Simulation summary

Task: estimate the hybrid DFT (HSE06) result for NiAu3 (P63/mmc).
Answer: DOS within ~0.2 eV of E_F 0.330 states/eV per atom

Q: What does r2SCAN+D3(BJ) give for CaAg2S2 (P-3m1)?
A: The theoretical electronic band gap is 1.25 eV.

Task: estimate the DFT (PBEsol) result for Ga₂VTa (Amm2) (biaxially strained by -0.8% in the (001) plane).
Answer: atomic volume 15.0 A^3/atom

Q: What does rev-vdW-DF2 give for InRh₃ (Pm3̄m)?
A: The theoretical electronic band gap is 0.00 eV.

Task: estimate the DFT (r2SCAN) result for Si₃GeSn₂ (I4̄m2) (biaxially strained by +2% in the (001) plane).
Answer: E(ε) − E(0) 7.285 meV per atom and direction-averaged in-plane stress σ_ip (positive for tension) 2.310 GPa

Task: estimate the SCAN result for Pt₂TaSSe₅ (P3m1).
Answer: theoretical electronic band gap 0.00 eV

Task: estimate the DFT (PBEsol) result for InMgAgS₃ (Cm).
Answer: CBM effective mass 0.15 m0

Task: estimate the vdW-DF-cx result for NaNO₃ (R32).
Answer: formation energy -1.22 eV atom⁻¹
In experiments on NaNO3 (soda niter, R-3c), the formation enthalpy is -466.7 kJ/mol, or -0.96737 eV/atom (298.15 K).

Q: What does hybrid DFT (HSE06) give for Rb2PdH6 (Fm-3m) (+1.6% uniaxial strain along [110])?
A: The theoretical lowest direct bandgap is 4.504 eV.

Q: What does vdW-DF give for W₂P₃ (P6̄m2)?
A: The DOS within ~0.2 eV of E_F is 0.263 states/eV per atom.

Task: estimate the hybrid DFT (HSE06) result for Al₄CdAs₄S (R3m).
Answer: theoretical electronic band gap 2.27 eV

Q: What does DFT (r2SCAN) give for Be5STe4 (R3m)?
A: The atomic volume is 21.0 A^3/atom.

Task: estimate the r2SCAN0 result for ZrSrN₂ (R3̄m) (+3.6% biaxial (0001) strain at constant perpendicular cell length).
Answer: theoretical electronic band gap 2.22 eV

Q: What does SevenNet-l3i5 (machine-learned potential) give for Bi₂PdBaO₆ (R3)?
A: The minimum optical phonon frequency ω_min at the Γ point (imaginary modes negative) is 71.12 1/cm.

Q: What does DFT (r2SCAN) give for BiFeO3 (R-3c)?
A: The mass per unit volume is 8.630 g cm⁻³, the ⟨d_NN⟩ is 2.078 Å, the cell parameter a is 5.602 Å, the c lattice constant is 13.29 Å and the mean interatomic distance between bismuth and its 9 nearest neighbouring atoms is 2.628 Å.
Experimentally, BiFeO3 (R3c) has a density of 8.4 g/cm³.

Task: estimate the PET-OMAD-S (machine-learned potential) result for Hf2C (Fd-3m).
Answer: Voigt–Reuss–Hill shear modulus 63.88 GPa, isotropic Young's modulus in the Voigt–Reuss–Hill (VRH) scheme 165.4 GPa, second-order elastic constant C11 183.2 GPa, second-order elastic constant C12 110.2 GPa, second-order elastic constant C44 92.88 GPa and Poisson's ratio (Voigt–Reuss–Hill average) 0.295

Task: estimate the rVV10 result for PtMnTe4 (P2/m) (remark: not the ground state).
Answer: minimum optical phonon frequency ω_min at the Γ point (imaginary modes negative) 65.01 1/cm

Q: What does DFT (r2SCAN) give for TiNb5 (Cmmm) (at 2.5 GPa)?
A: The cell parameter a is 4.620 Å, the lattice parameter b is 13.88 Å, the c lattice constant is 3.289 Å, the mass per unit volume is 8.067 g cm⁻³, the ⟨d_NN⟩ is 2.815 Å and the minimum distance from Ti to its nearest neighbors is 2.835 Å.

Task: estimate the r2SCAN+SOC result for TiHf₃C₂Ge₂ (P3m1).
Answer: atomic volume 15.2 A^3/atom

Task: estimate the DFT (LDA) result for B2NSb (R3m).
Answer: DOS within ~0.2 eV of E_F 0.149 states/eV per atom

Task: estimate the PET-OMAD-S (machine-learned potential) result for Zr₄C₃O (Cmmm).
Answer: atomic volume 12.5 A^3/atom

Q: What does evGW0@PBEsol give for BiCdTlCl₆ (P312)?
A: The theoretical lowest direct bandgap is 5.476 eV.

Task: estimate the hybrid DFT (HSE06) result for Ga₄Mn (Im3̄m) (biaxially strained by -1% in the (111) plane).
Answer: net magnetization 0.00 Bohr magnetons per atom

Q: What does DFT (r2SCAN) give for Zn₃MgO₄ (I4̄2m) (-0.5% uniaxial strain parallel to [100])?
A: The c lattice constant is 9.127 Å, the mass per unit volume is 4.990 g cm⁻³, the ⟨d_NN⟩ is 1.966 Å, the minimum distance from Mg to its nearest neighbors is 1.959 Å, the maximum distance from Mg to its first-shell neighbors is 1.959 Å and the average transverse strain is 0.215 %.